## few-layer MoS₂ (5 layers, AbA BcB AbA BaB AbA stacking order), sites lettered from the bottom, anions in capitals
rev-vdW-DF2 with spin-orbit coupling results
remark: not checked against measurements
conduction band minimum at 0.53 of the way along Γ–K relative to the top vacuum level: -4.594 eV
CBM weight on layer 1 from the bottom: 6 %
CBM weight on layer 2 from the bottom: 14 %
CBM weight on layer 3 from the bottom: 36 %
CBM weight on layer 4 from the bottom: 30 %
CBM weight on layer 5 from the bottom: 14 %

## 5-layer stack of WS2 in AbA CaC AbA BcB CbC stacking, sites lettered from the bottom, anions in capitals
rev-vdW-DF2 with spin-orbit coupling results
remark: not checked against measurements
conduction band minimum at 0.53 of the way along Γ–K relative to the top vacuum level: -4.464 eV
CBM weight on layer 1 from the bottom: 15 %
CBM weight on layer 2 from the bottom: 45 %
CBM weight on layer 3 from the bottom: 29 %
CBM weight on layer 4 from the bottom: 10 %
CBM weight on layer 5 from the bottom: 2 %

## a 5-layer stack of BN in Ab Bc Cb Ba Ac stacking, sites lettered from the bottom, anions in capitals
r2SCAN+rVV10 results
remark: not checked against measurements
E_CBM at M w.r.t. the vacuum above the top surface: -1.061 eV
CBM weight on layer 1 from the bottom: 3 %
CBM weight on layer 2 from the bottom: 12 %
CBM weight on layer 3 from the bottom: 27 %
CBM weight on layer 4 from the bottom: 33 %
CBM weight on layer 5 from the bottom: 25 %